First-principles data

We ran r²SCAN on La2CoNiGa in Imm2 and found that its magnetic moment is 0.3 μB per atom.